DFT results

Formula	Symmetry	System	Method	Remark	Result
zinc blende ZnS	-	substitutional bismuth impurity at the sulfur site (BiS)	DD-RSH-CAM	spin-orbit coupling matters here, and is left out; this method missed its lab check	(1-/0) thermodynamic transition level above the valence band edge 2.25 eV; (1-/0) thermodynamic transition level below the conduction band edge 1.85 eV
hcp Ru (112̄2)[11̄00] symmetric tilt grain boundary containing Cr	-	substituting on the most compressed Ru site, one solute atom per 0.95 nm²	r²SCAN	this method missed its lab check	E_seg relative to a substitutional site in bulk Ru (negative if bound) -0.05 eV
gas-phase conversion of RuCl₄ to RuCl₃I via protonolysis by HI with release of HCl	-	-	PBE0-D3(BJ)//ωB97X-D3(BJ)	the same calculation in ωB97M-V missed its lab check on transition metals' reaction enthalpies; a ground state's spin is unsure	ΔH_rxn at 298 K -41.7 kJ mol⁻¹
wurtzite AlN	P63mc	Ga on Al's site next to a vacancy of N, net spin 0 μB at charge +1 and 1 μB at charge 0	HISS	such values missed their lab check	Franck–Condon relaxation energy in charge state +1 after a vertical transition from charge state 0 0.93 eV; mean number of phonons emitted (Huang–Rhys factor) on relaxing in charge state +1 from the charge 0 geometry 21; effective vibrational energy ħΩ of the charge +1 state along the +1/0 configuration coordinate 39 meV; Franck–Condon relaxation energy in charge state 0 after a vertical transition from charge state +1 0.93 eV; mean number of phonons emitted (Huang–Rhys factor) on relaxing in charge state 0 from the charge +1 geometry 19; effective vibrational energy ħΩ of the charge 0 state along the +1/0 configuration coordinate 41 meV
amorphous Ga-Zn-O with Ga:Zn = 2:1	-	O atom (bonded to 2 Ga and 2 Zn; 2.12 Å from the defect) at interstitial H (charge +1; as a hydroxyl; nearest metals Zn at 2.4 Å, Ga at 2.4 Å, Ga at 2.5 Å, Zn at 2.6 Å and Ga at 2.7 Å)	LAK on r2SCAN geometries	such values missed their lab check; a learned potential made the glass	NQCC C_Q for ¹⁷O -3.11 MHz
4H-SiC	-	defect pair of a substitutional boron impurity at the carbon site and a substitutional boron impurity at the silicon site (BC–BSi), 4H polytype, charge 0, Cs symmetry	PBEsol at r2SCAN's lattice	-	average interatomic distance between the defect's B nearest to C and its 3 neighbouring C atoms 1.639 Å; average interatomic distance between the defect's B nearest to Si and its 3 neighbouring Si atoms 1.933 Å
interstitial Al in amorphous GeSe₂	-	Fermi level at mid-gap	HSE06 on r2SCAN geometries	not checked against measurements; a learned potential made the glass; the cell was lower at charge 0, which isn't counted; the guest binds to a flaw of the glass in some cells	energetically favored charge state 1 e
amorphous HfSiO4	-	reaction Si-O + NH3 → Si-NH2 + H-O of one molecule with one Si-O bond, at one 1.6 Å bond picked for a low transition state, with the attacked Si bonded to 4 O, and the leaving O to 2 Si at an angle of 130° to the bond	transition-state theory on r2SCAN+rVV10	not checked against measurements; a learned potential made the glass; other bonds change too; may be several orders of magnitude too high; the search is unsure in glasses with a metal; the attacked bond doesn't fully break; no tunnelling or back reaction	log₁₀ k_eff (effective rate per bond in s⁻¹, equilibrium with 1 bar gas, 25 °C) -10.4
gas-phase HfH₂F₂···AlH₃ adduct formed prior to ligand exchange to HfH₃F and AlH₂F	-	singlet	PBE0-D3(BJ)//ωB97X-D3(BJ)	not checked against measurements	ΔH_298 with respect to the isolated reactants -161.8 kJ mol⁻¹
the reaction Ni(PF3)4* → Ni(PF3)3* + PF3* on Al/Ni-terminated NiAl(110) precovered with 1.8 CH3CH(CH2)CH3 per nm²	-	1.64 nm² cell	harmonic transition-state theory on r2SCAN+rVV10//rev-vdW-DF2	the same calculation in rev-vdW-DF2 missed its lab check on clean surfaces' barriers; only an estimate, as no saddle converged; may be too fast, as any rise to the separated fragments isn't counted	log10(k1/s⁻¹), forward step, T = 200 °C -3.2; log10(k1/s⁻¹), forward step, T = 300 °C -0.3; log10(k1/s⁻¹), forward step, T = 400 °C 1.7; log₁₀ of the reaction probability per gas-surface collision at 300 °C, without blocking by the layer -11.5
MgZn₃Se₄	P4̄3m	substitutional tin impurity at the magnesium site (SnMg), an ordered alloy	r²SCAN	-	no. of unpaired electrons for defect charge +2 0.0; no. of unpaired electrons for defect charge +1 1; no. of unpaired electrons for defect charge 0 0.0; on-site magnetic moment of Sn in the +1 charge state, integrated over the PAW sphere 0.18 μB
GaN	-	substitutional potassium impurity at the gallium site (KGa), charge +1, spin 3/2, about Cs symmetry, nucleus: K with 5 N at 2.36 to 3.20 Å, part of the defect, 2.36 Å from the atom with the most spin	HSE	a state with opposed spins is lower; the ground state is unsure; the isotropic part lacks core polarization	isotropic hyperfine constant a_iso of potassium-39 17.9 MHz; b for ³⁹K (A∥ = a + 2b) -1.48 MHz
monoclinic ZrO₂	-	substitutional beryllium impurity at the zirconium site (BeZr), charge -1, spin 1/2, about C1 symmetry, nucleus: Zr with 7 O at 2.05 to 2.21 Å, 2.2 Å from the atom with the most spin	PBEsol on HSE06 geometries	this charge is never the stable one; the isotropic part lacks core polarization	axial hyperfine parameter b of ⁹¹Zr (defined by A∥ = a + 2b) -0.87 MHz
N at the Σ5 (210)[001] symmetric tilt grain boundary in fcc Au	-	one solute atom per 0.76 nm²	GGA-PBEsol	the same calculation in r2SCAN missed its lab check	impurity segregation energy at the preferred site with respect to an interstitial position in bulk Au (negative = exothermic) -0.73 eV
initially bare α-quartz SiO2(0001), closed by siloxane bridges, after adsorbing 2.8 HCl per nm²	-	1.44 nm² cell	r2SCAN+rVV10	a rebuilt layer, which a real surface needn't reach	vacuum level shift relative to the unmodified surface, referenced to the electrostatic potential deep in the slab -0.22 eV
non-polar orthorhombic (Pbcn) HfO2 with Sr on 3.12% of the cation sites, compensating vacancies on 1.56% of the O sites and uncompensated vacancies on 1.56% of the O sites	-	stress-free, one quasi-random Hf31SrO62 cell	r²SCAN	not checked against measurements	ΔE relative to the polar Pca2_1 phase 43.9 meV per formula unit
amorphous multicomponent oxide with In, Ga and Zn cations in a mole ratio of 3:1:1	-	In atom (bonded to 5 O; 3.98 Å from the defect) at an O vacancy with one H 3.9 Å away (charge -1; as H on metal; the missing O was bonded to 2 In and 1 Zn; the metals nearest to the vacant site are Ga at 1.1 Å, Zn at 1.8 Å, Zn at 2.0 Å, In at 3.3 Å and Zn at 3.4 Å)	LAK on r2SCAN geometries	such values missed their lab check, which had only other elements; a learned potential made the glass; it may ionize in a larger cell; metals trap two of the electrons, and in HSE06 such forms are almost never as stable as charge +1; the sign means little, as η is near 1	indium-115 quadrupolar coupling C_Q -215 MHz
V_O–S complex near the a-Al₂O₃/a-InGaZn₄O₇ interface	-	0.2 Å into the amorphous Al2O3 from interface 1	HISS	one site in one model; a nearby site is lower; a lower state of another sort isn't counted; a lower structure may be missing; the passivant doesn't stay bonded at the defect; includes a wider rearrangement of the stack; not checked against measurements	ΔEr of passivation with orthorhombic S₈ as source (ΔEr < 0 exothermic), EF = midgap of a-InGaZn₄O₇ -0.62 eV; H₂S passivation energy with H₂ as by-product, negative when exothermic, Fermi level mid-gap in amorphous InGaZn₄O₇ -0.13 eV
Si(110), with one H on each top Si atom, then modified (added H: 1.6 per nm²)	-	recoil ejection of SiH2 from the surface, kick along the outward normal to the group SiH2 as a whole, which has 2 Si-Si bonds to the surface and whose Si lies 1.30 Å below the highest atom, 1.25 nm² cell at 0 K	r2SCAN+rVV10 on r2SCAN geometries	the same calculation in r2SCAN missed its lab check on differences between elements' cohesive energies	energy to remove a neutral SiH₂ fragment to infinity without any relaxation 5.45 eV
inward diffusion of B at the TiN(100) surface	-	1.4 B atoms/nm², from its most stable site on the surface to that up to 2.15 Å deep	RPBE + harmonic transition-state theory on rescaled rev-vdW-DF2 geometries and vibrations	not checked against measurements; magnetic, but relaxed without spin; the highest saddle may be that of a move along the surface; the saddle leads to a state with a displaced host atom	lg(k/s⁻¹) at 200 °C -13.0; lg(k/s⁻¹) at 300 °C -8.6; lg(k/s⁻¹) at 400 °C -5.5
layered hexagonal (held flat) AlN with Mg on 8.33% of the cation sites and Ge on 8.33% of the cation sites	-	stress-free, one quasi-random Al40Mg4Ge4N48 cell	r²SCAN	not checked against measurements	unit-cell edge length a 3.313 Å; c-axis lattice constant 4.185 Å
Ge	-	defect pair of a substitutional carbon dopant and interstitial fluorine (C_Ge–Fᵢ), at the measured lattice, charge +1, Cs symmetry, local vibrational mode: the highest of 4	HSE	-	harmonic vibrational frequency (64-site supercell, single k-point) 588 cm⁻¹
amorphous multicomponent oxide with In, Ga and Zn cations in a mole ratio of 10:1:1	-	O atom (bonded to 3 In; 3.32 Å from the defect) at an O vacancy (charge +2; the missing O was bonded to 2 In and 2 Zn; nearest metals Zn at 2.2 Å, In at 2.3 Å, In at 2.5 Å, Zn at 2.5 Å and In at 3.4 Å)	r²SCAN	such values missed their lab check; a learned potential made the glass	NQCC C_Q for ¹⁷O 4.67 MHz; electric field gradient asymmetry parameter 0.05
an SnS-type monolayer of Si2STe (Si and S above, Si and Te below)	-	in a form with no polar shift, on the polar form's lattice	GGA-PBEsol	not checked against measurements; the gap closes away from the polar form, so it's sensitive to the k-mesh; the gap closes, so it's sensitive to the k-mesh	E_tot w.r.t. the polar form 210.74 meV per 4-atom cell